Simulation summary

Sc3YMg3 (No. 176), (0001) facet, 7.8 Å thin film | HSE03 | computed electronic band gap: 0.00 eV
Cr5V4 (No. 139) | r²SCAN+rVV10 | near-Fermi-level density of states (DOS, window half-width ≈ 0.2 eV): 0.733 states/eV per atom
In4Hf3 (No. 127) | DFT (PBEsol) | near-Fermi-level density of states (DOS, window half-width ≈ 0.4 eV): 0.667 states/eV per atom
Ni7PdGe2Si6 (No. 6), neutral Ni vacancy (next to 4 Ni and 6 Si), supercell size: 32 atoms, reference: pure elements | MACE-MPA-0 (machine-learned potential) | defect formation enthalpy ΔH_f: 2.13 eV
Ga4Ba (No. 139), substitutional Pb impurity at the Ga site (4-fold site), site fraction 1/20 | hybrid DFT (HSE06) | near-Fermi-level density of states (DOS, window half-width ≈ 0.4 eV): 0.214 states/eV per atom
Bi2Hg (No. 164), (11-20) facet, 9.0 Å thin film | r²SCAN+D4 | ionisation energy: 4.26 eV
Sc3Pd7 (C2/m) | DFT (PBEsol) | computed electronic band gap: 0.00 eV
Y2Sc6O (Fm-3m), Ti substituting for Y, 1 in 8 | hybrid DFT (HSE06) | substitution energy: 0.24 eV
BiIn2Te (No. 63), (001) facet, 6.1 Å thin film | DFT (r2SCAN) (remark: doubtful) | near-Fermi-level density of states (DOS, window half-width ≈ 0.2 eV): 0.367 states/eV per atom
Ta2NiF12 (No. 2), two-dimensional structure, 1L | r²SCAN+rVV10 | magnetic moment per atom: 0.13 μ_B/atom
D024 Pt3Ti (No. 194), substitutional Hf impurity at the Ti site (site 2 of 2), site fraction 1/8 | hybrid DFT (HSE06) | near-Fermi-level density of states (DOS, window half-width ≈ 0.4 eV): 0.223 states/eV per atom
Zr4AsSe5 (C2/m) | hybrid DFT (HSE06) (remark: doubtful: it includes the strain energy of another functional's geometry) | E_form: -1.48 eV per atom